Computed values

The (001) surface of RhPt2Pd8 (space group C2/m) (11.8 Å film) was studied in PBEsol, where its average DOS within approximately ±0.2 eV of the Fermi level equals 2.024 states/eV per atom.
Within WC, the (10-10) surface of hexagonal TlCoCl3 (space group P63/mmc, no. 194) (thickness t = 17.6 Å) is found to have an average DOS within approximately ±0.2 eV of the Fermi level of 0.903 states/eV per atom, a spin polarization near the Fermi level of -99.83 % and a largest local magnetic moment (spin contribution) of 2.419 μ_B.
The (110) surface of PtNiAl2 (space group Fm-3m) (4.2 Å film) was studied in r2SCAN, where its average DOS within approximately ±0.2 eV of the Fermi level equals 0.650 states/eV per atom.
The (101) surface of tetragonal RhPdBi4 (space group P4/mmm, no. 123) (thickness t = 15.4 Å) was studied in HSE06, where its average DOS within approximately ±0.2 eV of the Fermi level equals 0.481 states/eV per atom.
The (10-10) surface of Sc2ZrN3 (space group P-3m1) (11.0 Å film) was studied in r2SCAN, where its average DOS within approximately ±0.2 eV of the Fermi level equals 0.203 states/eV per atom.
Within r2SCAN+rVV10, the (100) surface of monoclinic V3Co7 (space group C2/m, no. 12) (thickness t = 6.2 Å) (remark: doubtful) is found to have an average DOS within approximately ±0.2 eV of the Fermi level of 0.628 states/eV per atom, a spin polarization near the Fermi level of -75.14 % and a largest local magnetic moment (spin contribution) of 1.937 μ_B.
The (010) surface of orthorhombic WRh5 (space group Amm2, no. 38) (thickness t = 8.2 Å) was studied in HSE06, where its average DOS within approximately ±0.2 eV of the Fermi level equals 0.780 states/eV per atom.
The (11-20) surface of Ir2RhCo3 (space group P3m1) (7.9 Å film) was studied in r2SCAN, where its average DOS within approximately ±0.2 eV of the Fermi level equals 1.086 states/eV per atom, its spin polarization near the Fermi level equals -20.61 % and its largest local magnetic moment (spin contribution) equals 2.150 μ_B.
Within r2SCAN+SOC, the (100) surface of ScHfSn (space group P4/nmm) (10.5 Å film) is found to have an average DOS within approximately ±0.2 eV of the Fermi level of 1.009 states/eV per atom.
Within HISS, a (110) surface slab of Cu8Sb (~11 Å thick, outermost Cu replaced by Mn) is found to have an average DOS within approximately ±0.2 eV of the Fermi level of 0.297 states/eV per atom, a spin polarization near the Fermi level of -26.25 % and a largest local magnetic moment (spin contribution) of 4.352 μ_B.
The (100) surface of orthorhombic Ba3Sr2Pt (space group Immm, no. 71) (thickness t = 8.8 Å) was studied in HSE06, where its average DOS within approximately ±0.2 eV of the Fermi level equals 0.778 states/eV per atom.
Within HSE06, a (010) surface slab of PtAg3 (≈8-Å-thick layer, film plane {110} in the underlying cubic frame, outermost Ag exchanged for Cu) is found to have an average DOS within approximately ±0.2 eV of the Fermi level of 0.290 states/eV per atom.